Within r²SCAN+rVV10, $\mathrm{Va_{Te}}$ (q = 0) in chalcopyrite lithium indium ditelluride (Te-rich) is found to have a formation enthalpy of 2.17 eV.
$\mathrm{Va_{O}}$ (q = 0) in NiIrO$_{4}$ (Cmmm) (O-rich) was studied in r²SCAN, where its formation enthalpy equals 2.50 eV.